Simulation summary

Calculations on Ca3Ga2 (P4_2/mnm) with r2SCAN yield a formation energy of -0.4 eV atom⁻¹.
Calculations on the Ta2Os4IrGeB2 (100) surface (P4/mbm) with r2SCAN yield a surface energy γ of 2.9 J m⁻².